Simulation summary

formula & space group & system & method & remark & work function [eV] \\
\hline
(101) tetragonal Ba4CaZn surface & #123 & t_film = 8.0 Å & AM05 & - & 0.65 \\
(110) tetragonal HfIr2Y surface & #123 & t_film = 6.8 Å & vdW-DF2 & - & 4.26 \\
Y2NiP & Amm2 & (110) surface, 8.3 Å film & WC & - & 3.15 \\
As2STe2 & - & Nb-for-Te substitution (Nb(Te)) (site 1 of 2) in a sheet, site fraction 1/12 & r2SCAN & doubtful & 4.98 \\
(001) monoclinic Al2Pt8Rh surface & #12 & t_film = 11.8 Å & TM & - & 4.80 \\
(110) tetragonal PdRhSc2 surface & #123 & t_film = 6.8 Å & r2SCAN & - & 3.86 \\
(111) cubic Ga2NSc6 surface & #225 & t_film = 15.0 Å & HSEsol & - & 3.89 \\
(110) cubic MnTa surface & #221 & t_film = 6.4 Å & optPBE-vdW & - & 4.85 \\
Ti4W & P21/m & (010) surface, 6.9 Å film & PBEsol & - & 4.53 \\
NbCoGe & Pnma & (001) surface, 3.5 Å film & HSE06 & - & 4.02 \\
(110) orthorhombic GaIr2Ni5 surface & #69 & t_film = 8.3 Å & r2SCAN & - & 5.17 \\
HfZr2NbS8 & C2/m & sheet, 2 layers & r2SCAN+D3(BJ) & - & 5.52 \\
(100) tetragonal Al4Cr surface & #87 & t_film = 9.7 Å & r2SCAN+SOC & doubtful & 4.42 \\
(001) orthorhombic LaRhSi2 surface & #63 & t_film = 8.4 Å & r2SCAN & - & 3.85 \\
(10-10) trigonal Ga2Mn2Si surface & #164 & t_film = 10.4 Å & rMS-RPBEl & - & 4.20 \\
(11-20) rhombohedral SbSc2Te surface & #166 & t_film = 6.2 Å & HISS & - & 3.63 \\
AlMg3Y3Zn2 & - & slab model of the (10-10) surface, ~13 Å thick, indexed on the ordered crystal's axes, outermost Y replaced by La & PBEsol & doubtful: the cells may differ in a second way, such as a distortion that only some of them made, so their differences needn't come from the stated change & 2.77 \\
(110) tetragonal Au2Mg3Pt surface & #123 & t_film = 11.2 Å & r2SCAN+SOC & - & 4.13 \\
(100) orthorhombic CoMoNi2Si5 surface & #44 & t_film = 5.7 Å & HSE06 & - & 4.72 \\
(110) monoclinic Nb3Ta8 surface & #12 & t_film = 8.9 Å & PBEsol & - & 4.16 \\
HfS8Ti2Zr & - & Sc-for-Ti substitution (Sc(Ti)) in a sheet, site fraction 1/6 & optB88-vdW & doubtful & 6.74 \\
trigonal SbSe2 & #164 & 2D sheet, 3 layers thick & vdW-DF2 & - & 6.05 \\
Pt2Au & P-3m1 & (0001) surface, 20.9 Å film & HSE06 & - & 5.90 \\
CaIrIn4 & Pmma & (001) surface, 7.4 Å film & PBEsol & - & 3.53 \\
hexagonal C12Ca & #191 & 2D sheet, 1-layer slab & SCAN+rVV10 & - & 3.54 \\
Ba2Sr2Zn & - & (001) film, about 13 Å thick (on the ordered crystal's own axes) & HSE06 & - & 2.59 \\
UIr2Si2 & P4/nmm & (100) surface, 6.1 Å film & PBEsol+SOC & not the ground state & 4.38 \\
(001) orthorhombic GaPdSc surface & #62 & t_film = 7.5 Å & PBEsol & - & 4.36 \\
TiVO4 & C2221 & (110) surface, 9.2 Å film & WC & - & 4.95 \\
(101) tetragonal As3Ca4La2O2 surface & #139 & t_film = 4.4 Å & r2SCAN & - & 2.35 \\
In6GaBi2 & C2/m & (110) surface, 9.3 Å film & HSE06 & - & 3.91 \\
(010) orthorhombic dimanganese boride surface & #70 & t_film = 5.3 Å & r2SCAN & doubtful & 3.85 \\